DFT results

Task: estimate the SCAN result for Rb2Na3Br5 (space group C2/m).
Answer: conduction-band effective mass 0.37 m0

Task: estimate the PET-OMat-S+D3(BJ) (machine-learned potential) result for KAuTeSe2 (space group C2/c).
Answer: lowest zone-centre optic mode frequency (negative when imaginary) 31.06 cm⁻¹

Task: estimate the r2SCAN result for Sr2Zn4GeSi3 (space group P-4m2, #115) ((001)-plane biaxial strain: +2%).
Answer: volume 20 Å3/atom

Q: What does r2SCAN give for Cs3MoO3Br3 (space group R3)?
A: The volume is 31 Å3/atom.

Q: What does HSE06 give for V2AgO6 (space group P-1, #2) (at 4 GPa) (remark: doubtful: the run may have ended in a false, metastable or unconverged electronic or spin state)?
A: The net spin moment is 0.0 μ_B/atom.

Q: What does PBEsol give for Al8N7As (space group Fmm2, #42)?
A: The conduction-band effective mass is 0.29 m0.

Task: estimate the GW (G0W0 from r2SCAN) result for Rb2PdH6 (space group Fm-3m, #225).
Answer: calculated minimum direct energy gap 6.187 eV

Q: What does PBEsol give for GdInSe2 (space group R-3m, #166)?
A: The formation energy per atom is -1.3 eV atom⁻¹.

Q: What does r2SCAN give for AlInPSb (space group Pm, #6)?
A: The volume is 27 Å3/atom.

Q: What does AM05 give for Hf4N3 (space group C2/m, #12) ((001)-plane biaxial strain: -2%)?
A: The calculated band gap Eg is 0.0 eV.

Q: What does HSE06 give for NaBrF2 (space group R-3m, #166) (at 10 GPa)?
A: The length of lattice vector a is 3.434 Å, the c is 17.49 Å, the mass per unit volume is 3.929 g/cc, the mean nearest-neighbour distance is 2.008 Å, the smallest first-neighbour distance of fluorine is 1.942 Å and the longest F bond length in the first coordination shell is 1.942 Å.

Task: estimate the HSE06 result for MgZn2SeTe2 (space group P3m1, #156).
Answer: conduction-band effective mass 0.15 m0

Q: What does HSE06 give for Ni2BC (space group P-1, #2) (remark: doubtful: it includes the strain energy of another functional's geometry)?
A: The energy relative to the ordered Amm2 structure is 15.73 meV/atom.

Task: estimate the r2SCAN result for BaMgMnO4 (space group I4mm, #107).
Answer: mass per unit volume 4.945 g/cc, mean nearest-neighbour distance 2.010 Å, length of lattice vector a 3.750 Å, c 13.40 Å and ⟨d⟩ from the Mg site to its 9 NNs 2.498 Å

Task: estimate the revTPSS result for SrBiPO6 (space group P312) (remark: doubtful: it includes the strain energy of another functional's geometry).
Answer: formation energy per atom -1.8 eV atom⁻¹

Q: What does r2SCAN+SOC give for ordered Ta0.25Nb1.75N (space group P3m1, #156)?
A: The formation energy per atom is -0.9 eV atom⁻¹.

Task: estimate the PBEsol result for NiAgAs (space group F-43m).
Answer: lowest zone-centre optic mode frequency (negative when imaginary) 147.6 cm⁻¹

Q: What does r2SCAN give for MnFeGe2 (space group P4/mmm, #123) (P4/mmm chemical order, 33% hetero-pairs)?
A: The electronic density of states near the Fermi level (within about 0.4 eV) is 0.773 states/eV per atom, the spin polarization P close to the Fermi level is -33.21 % and the largest atomic spin magnetic moment is 2.690 μ_B.

Q: What does PBEsol give for ordered Rb0.5Na0.5O3 (space group C2/m, #12)?
A: The electronic density of states near the Fermi level (within about 0.2 eV) is 1.488 states/eV per atom.

Task: estimate the LDA result for SrPbZn2Cl8 (space group I-4, #82) (remark: doubtful: it includes the strain energy of another functional's geometry).
Answer: formation energy per atom -1.7 eV atom⁻¹

Task: estimate the r2SCAN result for YPd2Al3 (space group P6/mmm) (on the lattice of UPd2Al3).
Answer: electronic density of states near the Fermi level (within about 0.2 eV) 0.399 states/eV per atom, Voigt–Reuss–Hill shear modulus 68.44 GPa, modulus of elasticity (Hill average) 171.8 GPa, c11 195.8 GPa, c12 66.67 GPa and c13 72.85 GPa

Task: estimate the MEAM (force field) result for Pt5Ni2 (space group I4/mmm, #139) (+0.5% strain applied along the [110] axis).
Answer: volume 14 Å3/atom

Task: estimate the r2SCAN result for CuGeF6 (space group P-31c, #163).
Answer: length of lattice vector a 4.811 Å, c 8.997 Å, mass per unit volume 4.607 g/cc and mean nearest-neighbour distance 1.832 Å

Task: estimate the MACE-MPA-0 (machine-learned potential) result for V3IrN (space group Pm-3m, #221).
Answer: formation energy per atom -0.8 eV atom⁻¹

Q: What does r2SCAN give for Zr3Pt2Si4 (space group C2/m, #12) ((010)-plane biaxial strain: +1.5%)?
A: The calculated band gap Eg is 0.0 eV.

Task: estimate the r2SCAN result for CeRu2BP (space group Cmcm).
Answer: electronic density of states near the Fermi level (within about 0.2 eV) 0.934 states/eV per atom, Voigt–Reuss–Hill shear modulus 69.45 GPa, modulus of elasticity (Hill average) 185.7 GPa, Poisson's ratio from the Hill-averaged bulk and shear moduli 0.337, isotropic aggregate VP 5.829 km/s and polycrystalline transverse sound velocity 2.893 km/s

Q: What does PBEsol+DMFT give for La2TiZnTa2O2 (space group P-4m2, #115)?
A: The maximum dynamically screened moment of a d shell in the paramagnetic state is 0.318 μ_B, the maximum instantaneous local moment of a d shell is 1.682 μ_B and the quasiparticle mass renormalization is 1.077.

Task: estimate the PBEsol result for BaSrAg2Au2Sn2Se8 (space group P2, #3) ((001)-plane biaxial strain: -2%).
Answer: volume 27 Å3/atom

Q: What does PBEsol give for SrLa2Al2Ge4 (space group P1) (Cm order)?
A: The electronic density of states near the Fermi level (within about 0.4 eV) is 0.450 states/eV per atom.

Q: What does r2SCAN give for HfZrTi4Mo2C6 (space group Pm, #6)?
A: The net spin moment is 0.2 μ_B/atom.

Q: What does WC give for SrZrO3 (strontium zirconium oxide) (space group Cmcm, #63) (remark: doubtful: it includes the strain energy of another functional's geometry)?
A: The formation energy per atom is -3.5 eV atom⁻¹.
Experiment gives SrZrO3 (Pnma) a formation enthalpy of -1767.3 kJ/mol (298 K).

Task: estimate the PBEsol result for WTa5Al2 (space group P-4m2).
Answer: electronic density of states near the Fermi level (within about 0.2 eV) 1.299 states/eV per atom